Simulation summary

Within GGA-PBEsol, Ag$_{2}$PdAuSn$_{2}$ [P4/nmm] is found to have a calculated band gap of 0.00 eV.

Within HSE12s, Mo$_{5}$Co$_{3}$Ni$_{2}$ [Cm] (at 10 GPa) is found to have a calculated band gap of 0.00 eV.

CsMg$_{3}$ZnPAs$_{2}$ [Pmm2] ((010)-plane biaxial strain: -0.5%) was studied in GW (G0W0 from r2SCAN), where its calculated band gap equals 1.97 eV.

Within GGA-PBEsol, ZnPt$_{4}$Ni$_{2}$Pd$_{2}$ [Imm2] (in the MgPt$_{4}$Ni$_{2}$Pd$_{2}$ lattice) is found to have a calculated band gap of 0.00 eV.

Within vdW-DF2, WMoSSe$_{3}$ [P2$_{1}$/m] (at 0.5 GPa) is found to have a calculated band gap of 0.81 eV.

Within HSE, Mn$_{4}$FeRu$_{3}$Ni$_{4}$Ga$_{4}$ [P-43m] (uniaxial strain ε = +1.5% along [111]) is found to have a calculated band gap of 0.00 eV.

ScSn$_{2}$N$_{3}$ [P-3m1] was studied in HSE03, where its calculated band gap equals 0.00 eV.

Within HSE, Au6In5 [C2/m] (-4.5% uniaxial strain along [100]) is found to have a calculated band gap of 0.00 eV.

Na$_{2}$AgTlF$_{6}$ [R3] ((11-20)-plane biaxial strain: -2%) was studied in r²SCAN, where its calculated band gap equals 1.14 eV.

Within optB88-vdW, 2H-YCuO$_{2}$ ((10-10)-plane biaxial strain: -2.4%) is found to have a calculated band gap of 2.60 eV. Experiment gives unstrained YCuO2 (phase not stated) an optical gap of 3.5 eV.

Within optB88-vdW, Zr$_{2}$InTe$_{4}$ [P2/m] is found to have a calculated band gap of 0.00 eV.

Within HSE, Ni$_{10}$HgAu [C2/m] is found to have a calculated band gap of 0.00 eV.